r2SCAN+rVV10 gives Gd5Sb3 [P63/mcm] a theoretical band gap of 0.00 eV.
DFT-r2SCAN gives Mg$_2$Rh$_3$Ga [Cmmm, no. 65] a reflectance (450 nm) of 50 %, a reflectance (550 nm) of 52 %, a reflectance (633 nm) of 53 % and a reflectance (650 nm) of 53 %.
DFT-r2SCAN predicts that SrCaGe [P$\bar{6}$2m, no. 189] has a quadrupole coupling size (Ca) of 1.40 MHz and a highest NQR line (Ca) of 0.298 MHz.
DFT-r2SCAN predicts that Mn$_2$NbAl [P4/mmm, no. 123] has a unscreened plasma energy of free electrons of 4.23 eV, a least unscreened plasma energy over polarisations of 3.79 eV, a lowest plasmon of 18.29 eV, a sunlight absorbed by an opaque piece of 46 %, a daylight through a 10 nm film of 24 % and a width of hyperbolic range of 0.00 eV.
DFT-r2SCAN gives Pd$_2$Pt$_3$In$_2$ [C2/m, no. 12] an electrons per atom (filled shells, Pd 4d) of 9.4, a band centre from the Fermi level (filled shells, Pd 4d) of -2.76 eV, an electrons per atom (filled shells, Pt 5d) of 9.1, a band centre from the Fermi level (filled shells, Pt 5d) of -3.05 eV, an electrons per atom (filled shells, In 5s) of 1.1 and a band centre from the Fermi level (filled shells, In 5s) of -6.81 eV.
DFT-r2SCAN predicts that Bi$_2$CmO$_4$Br [P4/mmm, no. 123] has an electron density of states mass of 0.29 m_e, an effective density of conduction states at 300 K of 4e+18 per cm³, a distance to the next conduction band of its spin of 2.00 eV, a hole mass of 2.1 m_e, a hole density of states mass of 3.2 m_e and an effective density of valence states at 300 K of 1.4e+20 per cm³.
DFT-r2SCAN gives Sr$_2$Pt$_3$Ga$_4$Sn [P$\bar{4}$m2, no. 115] an elastic constant (C11) of 116 GPa, an elastic constant (C12) of 66.0 GPa, an elastic constant (C13) of 84.3 GPa, an elastic constant (C33) of 139 GPa, an elastic constant (C44) of 24.8 GPa and an elastic constant (C66) of 18.7 GPa.
DFT-r2SCAN predicts that HfV2Mo [Immm] has a mean Bader basin volume (Hf) of 15.7 Å³, a mean Bader basin volume (V) of 14.3 Å³ and a mean Bader basin volume (Mo) of 21.3 Å³.
r2SCAN+U predicts that SrCuVO$_4$(OH) [P2$_1$2$_1$2$_1$, no. 19] has a formation energy of -2.19 eV per atom.
r2SCAN+rVV10 shifted to the HSE06 gap predicts that Cs$_2$NbI$_4$F$_2$ [I4/mmm, no. 139] has a refractive index at long wavelengths of 1.85, an electronic permittivity of 3.42, a refractive index at 589 nm of 1.91, a birefringence at long wavelengths of 0.168, a birefringence at 589 nm of 0.214 and an onset of direct absorption at 1 per μm of 2.95 eV.
DFT-r2SCAN predicts that Sr$_3$Ce$_2$NpN$_6$ [C2/m, no. 12] has a magnetic moment of 0.25 μB per atom.
DFT-r2SCAN predicts that ZrPS [Immm] has an interband ε2 (3 eV) of 16 and an interband ε2 (5 eV) of 11.
DFT-r2SCAN gives PdAuZn2 [Fm-3m] a mean Bader charge (Pd) of -0.42 e, a mean Bader charge (Au) of -0.70 e and a mean Bader charge (Zn) of 0.56 e.
r2SCAN+rVV10 gives GeNbTe [P4/nmm, no. 129] a unscreened plasma energy of free electrons of 3.27 eV, a least unscreened plasma energy over polarisations of 1.52 eV, a lowest plasmon of 18.51 eV, a sunlight absorbed by an opaque piece of 57 %, a daylight through a 10 nm film of 27 % and a width of hyperbolic range of 0.00 eV.
DFT-r2SCAN gives Ca2ReN3 [C2/c] a resistivity times mean free path along worst axis of 217 ×10⁻¹⁶ Ω m².
In the lab, Ba0.5Sr0.5TiO3 (alloy, Pm-3m) shows an optical gap of 3.96 eV (film). GW (G0W0 from r2SCAN) gives BaSrTi$_2$O$_6$ [I4mm, no. 107] a theoretical band gap of 3.56 eV.
r2SCAN + spin-orbit coupling predicts that SrCaCdBr$_6$ [P$\bar{3}$1c, no. 163] has a valence spin splitting of 0.00 meV, a valence spin splitting coefficient α of 0.00 eV Å, a conduction spin splitting of 0.00 meV and a conduction spin splitting coefficient α of 0.00 eV Å.
r2SCAN+U predicts that Mg$_2$Mn$_3$O$_8$ [C2/m, no. 12] has a distance to the next valence band of its spin of 0.08 eV.
DFT-r2SCAN predicts that WPt$_{12}$Cu$_3$ [P4/mmm, no. 123] has a unscreened plasma energy of free electrons of 3.60 eV, a least unscreened plasma energy over polarisations of 3.04 eV, a plasmonic quality −ε1/ε2 at 633 nm of 0.62, a sunlight absorbed by an opaque piece of 28 %, a daylight through a 10 nm film of 17 % and a width of hyperbolic range of 0.00 eV.
DFT-r2SCAN gives Hf$_8$AgZn$_3$ [P4/mmm, no. 123] an electrons per atom (filled shells, Hf 5d) of 3.2, a band centre from the Fermi level (filled shells, Hf 5d) of -1.83 eV, an electrons per atom (filled shells, Ag 4d) of 9.7, a band centre from the Fermi level (filled shells, Ag 4d) of -5.52 eV, an electrons per atom (filled shells, Zn 3d) of 9.9 and a band centre from the Fermi level (filled shells, Zn 3d) of -7.44 eV.
DFT-r2SCAN gives Sc$_4$SnC$_2$Te [P$\bar{6}$m2, no. 187] a states at the Fermi level per eV per atom of its element (Sc 3d) of 0.64, a states at the Fermi level per eV per atom of its element (Sn 5s) of 0.026, a states at the Fermi level per eV per atom of its element (Sn 5p) of 0.35, a states at the Fermi level per eV per atom of its element (C 2p) of 0.028, a states at the Fermi level per eV per atom of its element (Te 5s) of 0.003 and a states at the Fermi level per eV per atom of its element (Te 5p) of 0.29.
DFT-r2SCAN gives Mg$_4$HfPt$_{15}$ [P4/mmm, no. 123] a theoretical band gap with spin-orbit coupling of 0.00 eV.
r2SCAN+rVV10 predicts that Y$_6$AsTe$_2$Se$_3$ [C2/m, no. 12] has a mean Bader charge (Y) of 1.67 e, a mean Bader charge (As) of -2.09 e, a mean Bader charge (Te) of -1.46 e and a mean Bader charge (Se) of -1.67 e.
DFT-r2SCAN gives Li3Y2NpSe6 [C2/m] an effective density of valence states at 300 K of 8.5e+19 per cm³, a distance to the next valence band of its spin of 0.00 eV and a distance to the valence top of the other spin of 1.09 eV.